DFT results

Calculations on RhNiTi$_4$ [P4/mmm, No. 123] (-3% biaxial strain in the (001) plane) with WC (remark: doubtful: the average over energy may be far from the value at the Fermi level itself, and can even change the other way) yield a density of states within about 0.2 eV of the Fermi level of 0.720 states/eV per atom.

Calculations on Os$_2$LaGe$_2$ [I4/mmm, No. 139] (on the lattice of PuOs2Ge2) with PBEsol+SOC yield a density of states within about 0.2 eV of the Fermi level of 0.563 states/eV per atom.

Calculations on FePd (iron palladium) [Pmma, No. 51] with GGA-PBEsol yield a density of states within about 0.2 eV of the Fermi level of 0.902 states/eV per atom, a mean Fermi velocity of 3.079 10⁵ m/s, a spin polarisation near the Fermi level of -71.33 %, a largest spin moment on one atom of 2.866 μB, a magnetocrystalline anisotropy (positive for an easy axis) of 0.043 meV/atom and a magnetocrystalline anisotropy per volume (positive for an easy axis) of 0.524 MJ/m³. Experimentally, FePd (CuAu (L1_0) type, ordered, P4/mmm) has an ordered moment of 2.9 μB (for Fe, extrapolated to 0 K, neutron diffraction and magnetization). Experimentally, FePd (L1_0, P4/mmm) has a magnetic anisotropy constant of 1.8 MJ/m³ (300 K, uniaxial Ku).

Calculations on Pb$_2$IrCa [Cmcm, No. 63] with vdW-DF-cx yield a density of states within about 0.2 eV of the Fermi level of 0.519 states/eV per atom.

Calculations on HfTe$_2$ (hafnium ditelluride) [P6$_3$/mmc, No. 194] with r2SCAN-L yield a density of states within about 0.2 eV of the Fermi level of 0.184 states/eV per atom.

With r²SCAN, we obtain for Sr2IrInO6 [C2/m] (-0.75% biaxial strain in the (001) plane) a density of states within about 0.2 eV of the Fermi level of 0.391 states/eV per atom, a spin polarisation near the Fermi level of -99.41 %, a largest spin moment on one atom of 1.162 μB, an energy relative to the unstrained cell of 1.067 meV/atom and a mean in-plane stress, positive in tension of -1.637 GPa.

Calculations on Mo (molybdenum) [Pm$\bar{3}$n, No. 223] with AM05 yield a density of states within about 0.2 eV of the Fermi level of 0.626 states/eV per atom.

Calculations on WNbTe₄ [Cmm2] with r2SCAN+rVV10 yield a density of states within about 0.2 eV of the Fermi level of 0.497 states/eV per atom.

Calculations on AlNi$_7$Ge$_2$ [I4/mmm, No. 139] (+1.5% biaxial strain in the (001) plane, other dimensions held) with r²SCAN yield a density of states within about 0.2 eV of the Fermi level of 0.433 states/eV per atom, an energy relative to the unstrained cell of 6.071 meV/atom and a mean in-plane stress, positive in tension of 5.210 GPa.

Calculations on Mg2Ni2Si3 [C2/m] (+2% uniaxial strain along [100]) with GGA-PBEsol yield a density of states within about 0.2 eV of the Fermi level of 0.300 states/eV per atom, an energy relative to the unstrained cell of 2.880 meV/atom and a uniaxial stress, positive in tension of 3.342 GPa.

With r²SCAN, we obtain for Nb$_3$V$_3$Ge$_2$Si [P$\bar{6}$2m, No. 189] a density of states within about 0.2 eV of the Fermi level of 0.254 states/eV per atom, a spin polarisation near the Fermi level of -10.09 % and a largest spin moment on one atom of 1.421 μB.

Calculations on Ni$_2$Sr$_2$As$_2$N [C2/m, No. 12] with r2SCAN+rVV10 yield a density of states within about 0.2 eV of the Fermi level of 0.573 states/eV per atom.